Simulation summary

Crystal & Symmetry & System & Theory & Result \\
\hline
CdPd$_5$AlGa & #107 & - & r²SCAN & volume 15.1 Å³ per atom \\
Cu$_2$ZnCdGa$_2$S$_6$ & #1 & +2.4% (001) biaxial strain, out-of-plane dimension fixed & r2SCAN+D3(BJ) & hole mass (harmonic mean over directions) 0.480 m_e; energy relative to the unstrained cell 12.84 meV/atom; mean in-plane stress, positive in tension 4.167 GPa \\